DFT results

When indium manganese fluoride (InMnF3) in P-1 is calculated with r²SCAN+rVV10 (remark: not the ground state), the calculated largest energy gap near the Fermi level is 1.821 eV and the calculated E_gap (HOMO-LUMO) is 1.821 eV.